Computed values

When the (110) surface of zinc-blende CdS [F-43m] (4.2 Å film) is calculated with rSCAN, the ionisation energy is 6.33 eV. As measured, CdS (phase not stated) has an ionisation energy of 6.7 eV (single crystal, (110) face, 1x1 surface).

We ran SCAN on a substitutional vanadium impurity at the Mo site in a sheet of MoSe2 (25% V-doped) and found that its ionisation energy is 5.60 eV.

We ran r2SCAN meta-GGA on a (11-20)-oriented surface of Cs4CdAsP [R3m] (15.5-Å-thick slab) and found that its ionisation energy is 2.38 eV.

When a (001)-oriented surface of TeO2 [P43212] (7.4-Å-thick slab) is calculated with DFT (PBEsol), the ionisation energy is 6.23 eV.

When a neutral Se vacancy (V_{Se}) (next to 3 Sb) in a sheet of InSbSe3 (supercell of 35 atoms) is calculated with DFT (PBEsol) (remark: doubtful), the ionisation energy is 5.52 eV.

When a (110)-oriented surface of chalcopyrite AgGaSe2 (4.2-Å-thick slab) is calculated with DFT-LDA, the ionisation energy is 6.06 eV.

When a (11-20)-oriented surface of InGaAsSb [R3m] (8.8-Å-thick slab) is calculated with HSE06 hybrid DFT, the ionisation energy is 5.10 eV.

When a (110) film of MgZnO2 (approximately 8 Å thick, {100} in cubic notation) is calculated with HSE06@PBE, the ionisation energy is 5.88 eV.

We ran r2SCAN meta-GGA on the (010) surface of Nb2O5 [Pmmn] (19.3 Å film) and found that its ionisation energy is 6.07 eV. Experimentally, Nb2O5 (phase not stated) has an ionisation energy of 7.79 eV.

We ran HSE06@PBE on a (11-20)-oriented surface of MgCd2S2Se [P3m1] (4.2-Å-thick slab) and found that its ionisation energy is 6.83 eV.

We ran DFT-LDA on a sheet of Hf3S5Te and found that its ionisation energy is 5.34 eV.

When a (001)-oriented surface of TiGe2O6 [C2] (17.3-Å-thick slab) is calculated with DFT (PBEsol), the ionisation energy is 8.36 eV.

When a (100)-oriented surface of KLi2PS4 [I-42m] (6.5-Å-thick slab) is calculated with DFT (PBE), the ionisation energy is 5.63 eV.

We ran HSE06@PBE on a (010)-oriented surface of InGaS3 [Cm] (5.8-Å-thick slab) and found that its ionisation energy is 7.03 eV.

When a sheet of Sb4SSe2Te3 is calculated with DFT (PBE) (remark: doubtful), the ionisation energy is 5.20 eV.

When a (100)-oriented surface of Zn5S3Te2 [C2] (8.9-Å-thick slab) is calculated with DFT (PBEsol), the ionisation energy is 5.42 eV.